Simulation summary

With LDA, we obtain for a neutral H interstitial in KYO2 [P63/mmc] (32-atom cell) (remark: doubtful) a net spin magnetisation per cell of 0.327 μ_B and a highest spin magnetic moment among all atomic sites of 0.065 μ_B.
With HSE06, we obtain for a neutral Zn-on-Hg antisite (site 3 of 3) in CdHg6ZnS8 [P-42m] (32-atom cell, from the pure elements) (remark: doubtful: it includes the strain energy of another functional's geometry) an E<sub>f</sub> of -1.26 eV.
With PBEsol, we obtain for a (110)-oriented film of intermetallic Ti<sub>2</sub>TaIr (about 9 Å thick) a WF of 4.29 eV.
Calculations on Cu<sub>4</sub>Hg<sub>2</sub>Si<sub>2</sub>Te<sub>7</sub>S [P1] with HSE06 yield a mean separation ⟨d⟩ between tellurium and its 4 closest neighbors of 2.641 angstrom.